Calculated properties

LAK + defect scattering theory gives the vacancy–chlorine complex (V_Y–Clᵢ) in YAl₃ in P6₃/mmc, hexagonal (remark: not checked against measurements; another form may be the real one) a direction-averaged residual resistivity per atomic percent in the dilute limit of 53.2 μΩ cm per at.%. r2SCAN predicts that an O atom (bonded to 3 In and 1 Ga; 3.30 Å from the defect) at an O vacancy (charge 0; the missing O was bonded to 2 In and 2 Ga; nearest metals Ga at 1.6 Å, In at 2.1 Å, Ga at 2.2 Å, In at 2.4 Å and Ga at 3.4 Å) in amorphous In-Ga-O with In:Ga = 2:1 (remark: not checked against measurements; a learned potential made the glass; the structure isn't a minimum in HSE06; with the core hole its sign may differ) has an initial-state ΔBE(O 1s) vs. the O mean in the defect-free film of 0.09 eV and an initial-state O 1s core-level binding energy shift relative to the same atom in the defect-free structure of 0.01 eV.